Simulation summary

ordered AuInTe<sub>0.25</sub>Se<sub>1.75</sub> (Pm); LAK (remark: doubtful: it includes the strain energy of another functional's geometry); mixing energy relative to AuInTe<sub>2</sub> and AuInSe<sub>2</sub> in the I-42m structure: 2.358 meV/atom